DFT results

At the r2SCAN+rVV10 level, the reaction OH* + CF3COOH → O2CCF3* + H2O (surface group's replacement) on hydroxylated MgO(111) with 13.1 bridging OH per nm² (surface cell area 0.91 nm²) shows a change in the pre-reaction adsorption energy on including ZPE of 0.01 eV and a zero-point vibrational energy (ZPVE) correction to the reaction energy between separated reactants and separated products of -0.11 eV.
According to ωB97M-V//r2SCAN+rVV10, 1,3-dimethylimidazol-2-ylidene adsorbed on SiOCH, modeled as methylated amorphous SiO$_{2}$ with 2.8 Si-CH$_{3}$ and 1.4 OH per nm² (1.45 nm² surface unit cell) (remark: not checked against measurements; one patch of a glass that a learned potential made; the slab may have a lower form) has a molecular adsorption energy (negative if bound) of -1.19 eV.
At the scalar-relativistic CCSD(T) level, the isolated neutral Cr–Re diatomic system (lowest-energy state found, with respect to the isolated atoms) (remark: not checked against measurements; lacks spin-orbit coupling, which matters here) shows a two-body interaction energy at 2 Å separation of -1.099 eV.
At the rev-vdW-DF2 level, one Ru atom on free-standing monolayer 1H-NbS2 with one S vacancy in the upper face (where it lands from below) shows a q$_{Bader}$(Ru) of 0.19 e, a Hirshfeld-partitioned spin magnetization on Ru of 0.60 Bohr magnetons, a total spin moment M$_{tot}$ of 0.95 Bohr magnetons, a shortest Ru–S distance d$_{min}$ of 2.19 Å and a shortest Ru–Nb distance d$_{min}$ of 2.75 Å.
At the PBE0-D3(BJ) level, the gas-phase reaction GaMe2(O2CH) → GaHMe2 + CO2 (remark: not checked against measurements) shows a one-step enthalpy of the transition state relative to the reactants at 298 K of 141.5 kJ mol⁻¹ and a ΔS^‡ for one step at 298 K, 1 bar of 8 J/(mol K).
At the LAK on r2SCAN geometries level, an O atom (bonded to 2 In and 1 Zn; 2.78 Å from the defect) at an O vacancy holding two H (charge 0; as two H on metals; the missing O was bonded to 2 In, 1 Ga and 1 Zn; nearest metals Zn at 2.0 Å, Ga at 2.4 Å, In at 2.5 Å, In at 2.5 Å and Ga at 3.3 Å) in low-density amorphous structure of InGaZnO$_{4}$ at 4.75 grams per cubic centimetre (remark: such values missed their lab check; a learned potential made the glass) shows a ¹⁷O quadrupolar coupling constant C_Q of 4.70 MHz.
According to ωB97M-V/SMD//B3LYP-D4, the second transition state in the aqueous cleavage of the Si-N bond of SiH-NH at a corner of the cage Si4(NH)6, whose other corners bear H (a cluster model of silicon nitride) by acid hydrolysis with H3O⁺ (3 further explicit waters, etchant at 1 mol/L, associative path; at this point: Si-N breaks and H transfer) has a WBI(Si–N_leaving) of 0.21, an intrinsic atomic orbital (IAO) charge on the Si center of 1.52 e and a leaving N atom charge (IAO) of -0.99 e.
According to r2SCAN+rVV10//rev-vdW-DF2, SiCl2I2 adsorbed on Si-terminated PtSi(011) (axes b < a < c) (remark: the same calculation in rev-vdW-DF2 missed its lab check on binding energies; a pose with a barely broken bond is lower; some starts fell apart, so it may be short-lived) has a harmonic-oscillator adsorption free energy at 10 Pa, 200 °C of 0.70 eV, a harmonic-oscillator adsorption free energy at 10 Pa, 300 °C of 0.96 eV and a harmonic-oscillator adsorption free energy at 10 Pa, 400 °C of 1.22 eV.
According to r2SCAN+rVV10, the reaction O-H* + AlMe3 → O-AlMe2* + CH4 (first ligand exchange) on hydroxylated monoclinic-phase HfO$_{2}$ ($\bar{1}$11), OH site density 2.3 per nm² terminal plus 2.3 per nm² bridging (surface cell area 1.31 nm²) (remark: this method missed its lab check on barriers) has a barrier height referenced to the adsorbed state of 0.58 eV, an E$_{TS}$ relative to separated reactants of -1.59 eV and a reverse activation energy from the adsorbed products of 1.73 eV.
At the transition-state theory on optB88-vdW//r2SCAN+rVV10 (no better than guessing on published processes) level, the initial uptake of isopropoxodimethylaluminium after the inhibitor acetic acid (100 Pa; a full layer wherever it stays) on bare Ru(0001) as against amorphous Al$_{2}$O$_{3}$ with 7.2 × 10¹⁴ OH/cm² (partial pressure of the precursor: 10 Pa) (remark: r2SCAN+rVV10 missed its lab check on sticking probabilities; first steps on ideal surfaces, not a film's selectivity; one patch of a glass that a learned potential made; the slab has a lower form; this approach missed its lab check on selectivity; uptake on Al2O3 may be too low; uptake on Ru(0001) may be too low) shows a log10(R_Ru(0001)/R_Al$_{2}$O$_{3}$) for uptake at 250 °C of 5.4 and a log10(R_Ru(0001)/R_Al$_{2}$O$_{3}$) for uptake at 350 °C of 4.3.
At the harmonic transition-state theory on rev-vdW-DF2 level, the reaction Ru(cymene)(tmm)* + O* → Ru(CH2C(CH)CH2)(cymene)* + OH* on Ru(0001) (cymene: p-cymene, tmm: trimethylenemethane) (remark: this method missed its lab check on barriers) shows a log₁₀(k$_{1}$/s⁻¹), forward step, per site with θ = 1 for each adsorbed reactant, T = 200 °C of 0.6, a log₁₀(k$_{1}$/s⁻¹), forward step, per site with θ = 1 for each adsorbed reactant, T = 300 °C of 2.8, a log₁₀(k$_{1}$/s⁻¹), forward step, per site with θ = 1 for each adsorbed reactant, T = 400 °C of 4.4 and a base-10 logarithm of the per-site reverse rate constant in s⁻¹ at 300 °C and unit coverages of -16.4.
At the DFT-r2SCAN level, cerium-doped Hf$_{0.5}$Zr$_{0.5}$O$_{2}$ in the polar Pca2_1 phase, Ce on 6.25% of cation sites ((111) thin film under +3% biaxial strain, one quasirandom Hf$_{15}$Zr$_{15}$Ce$_{2}$O$_{64}$ supercell) (remark: not checked against measurements) shows an a of 5.359 Å, a lattice constant b of 5.150 Å and a unit-cell parameter c of 5.154 Å.
According to rev-vdW-DF2, AlBr* + H* → HBr* + Al* on Al$_{3}$Ti(110) (Al termination) (remark: this method missed its lab check; only an estimate, as no saddle converged) has an activation energy relative to the separately adsorbed reactants of 1.83 eV.
At the r2SCAN+rVV10 level, Mo/Ir(111) (single adatom, B step, triangular microfacet) (remark: the program warned about an electronic state) shows a nearest-neighbor Ir distance at the step foot of 2.49 Å, a net Bader charge at the bottom of the step of 0.93 e and a Hirshfeld spin moment, absolute value, at the step's foot of 0.00 Bohr magnetons.
At the r2SCAN ΔSCF on r2SCAN+rVV10 geometries level, a Cl atom (bonded to Ge; Cl-Ge 2.13 Å; one of 3 alike) of intact adsorbed GeCl4 on a-Al$_{2}$O$_{3}$ with OH coverage of 7.2 nm⁻² (areal coverage of 0.90 per square nanometer) (remark: not checked against measurements; one small patch, and a learned potential made the glass; the surface is metastable, as it has a lower form; a bond of the surface opens) shows a Cl 2p3/2 XPS chemical shift referenced to the Cl atom bonded to Ge in the free GeCl$_{4}$ molecule of -1.99 eV, an initial-state component of the Cl 2p3/2 binding energy shift with respect to Cl bound to Ge in gaseous GeCl$_{4}$ of -1.18 eV and a screening contribution to the Cl 2p3/2 binding energy shift with respect to Cl bound to Ge in gaseous GeCl$_{4}$ of -0.81 eV.
According to PBEsol on rescaled r2SCAN geometries, a free-standing 2.2 nm thick (111) film of Rh in Fm-3m (10 atomic layers) (remark: functionals differ widely on its moments) has a maximum atomic magnetic moment of 0.00 Bohr magnetons.
At the rev-vdW-DF2//r2SCAN+rVV10 level, the reaction Si2H6 → SiH3* + SiH3* (dissociative adsorption) on clean TiN(100) (surface cell area 1.16 nm²) (remark: r2SCAN+rVV10 missed its lab check on barriers) shows a barrier height referenced to the adsorbed state of 0.29 eV, an E$_{TS}$ relative to separated reactants of -0.48 eV, a backward reaction barrier of 0.28 eV and a max(E$_{j}$ − E$_{i}$) over all states i and later states j of the reaction path of 0.29 eV.
At the r2SCAN+rVV10 level, the etch step (*Si)2GeCl2 + Cl2(g) → (*Si)GeCl3 + *SiCl (Cl2 breaking the Ge-Si back bond; once the site has reacted with 1 Cl2; Ge in place of the reacting Si atom) on Si(100)-(2×1) passivated with one Cl per dimer atom (two per dimer) (surface unit cell of 1.18 nm²) (remark: includes the strain of a crowded layer) shows a r(Ge–Cl) for the newly formed bond, product of 2.18 Å and a r(Si–Cl) for the newly formed bond, product of 2.11 Å.
At the DFT-r2SCAN level, a Si vacancy near the interface of SiO2 on 4H-SiC(11-20) (5.3 Å past interface 2 into 4H-SiC, position bonded to 4 carbon atoms) (remark: one site in one model; the same calculation in HSE06 missed its lab check) shows an effective correlation energy U_eff at charge state -2 of 0.49 eV and an effective correlation energy U_eff at charge state -3 of 0.44 eV.
According to RPBE on r2SCAN geometries, slip by 1/2[1-11] on (110) in NiAl in Pm-3m (remark: not checked against measurements) has an unstable stacking fault energy γ$_{usf}$ with relaxation only normal to the slip plane of 778 mJ/m² and a GSFE at full slip (normal relaxation only) of 690 mJ/m².
According to RPBE//rev-vdW-DF2, the reaction Co(acac)2(g) + 3 SiH2Cl2(g) → CoSi2(s) + CH3CHCHC(CH3)O(g) + CH3CCH(g) + SiCl2(g) + HCHO(g) + CO(g) + 4 HCl(g) + H2O(g) (acac: acetylacetonate) (remark: this method missed its lab check, putting depositions too far uphill) has a reaction energy without zero-point or thermal corrections of 5.90 eV, a reaction Gibbs energy at 200 °C with all gaseous species at partial pressures of 1 bar of 1.23 eV, a reaction Gibbs energy at 300 °C with all gaseous species at partial pressures of 1 bar of 0.33 eV and a reaction Gibbs energy at 400 °C with all gaseous species at partial pressures of 1 bar of -0.57 eV.
At the scalar-relativistic LDA level, the isolated neutral V–Te diatomic system (lowest-energy state found, with respect to the isolated atoms) (remark: not checked against measurements) shows a two-body interaction energy at 0.3 Å separation of 7694.0 eV, a two-body interaction energy at 0.35 Å separation of 5190.1 eV, a two-body interaction energy at 0.4 Å separation of 3641.2 eV, a two-body interaction energy at 0.45 Å separation of 2642.1 eV, a two-body interaction energy at 0.5 Å separation of 1949.9 eV and a two-body interaction energy at 0.6 Å separation of 1064.9 eV.
According to HSE06-D3//r2SCAN+rVV10, SiH3(NMe2) adsorbed on a free monolayer of MoS2, with one top S in 16 missing (coverage 0.72 × 10¹⁴ cm⁻², molecular state) (remark: not checked against measurements) has an adsorbate binding energy E$_{b}$ (more negative = stronger binding) of -0.65 eV.
According to B2GP-PLYP-D3(BJ)//ωB97X-D3(BJ), the gas-phase dissociation WCp(CO) → WCp + CO (remark: not checked against measurements; a ground state's spin is unsure; a structure keeps a stray imaginary mode) has a bond dissociation energy (BDE) at 0 K of 2.28 eV.